Simulation summary

ordered Pb₂Ge₁.₅Si₁.₅ (space group #44) | HISS | density of states within about 0.2 eV of the Fermi level 0.095 states/eV per atom